Simulation summary

TASK predicts that oxygen vacancy with 2 incorporated hydrogen atoms near the interface of amorphous HfO2 on amorphous In3GaZn2O8 (depth in a-In3GaZn2O8 = 0.5 Å, relative to interface 2) (remark: one site in one model; shallow levels aren't counted; the passivant doesn't stay bonded at the defect; the defect moves or rebonds away from this site; its depth differs with its charge) has a stable charge state q at EF = EV (amorphous In3GaZn2O8) of 4 e and a charge state of lowest formation energy at the conduction band minimum of amorphous In3GaZn2O8 of 2 e.
DFT-HSE06 predicts that indium vacancy with 3 incorporated hydrogen atoms near the interface of amorphous Al2O3 on amorphous In3GaZn2O8 (depth in a-In3GaZn2O8 = 2.3 Å, relative to interface 1) (remark: one site in one model; shallow levels aren't counted) has a stable charge state q at EF = EV (amorphous In3GaZn2O8) of 4 e and a charge state of lowest formation energy at the conduction band minimum of amorphous In3GaZn2O8 of 0.00 e.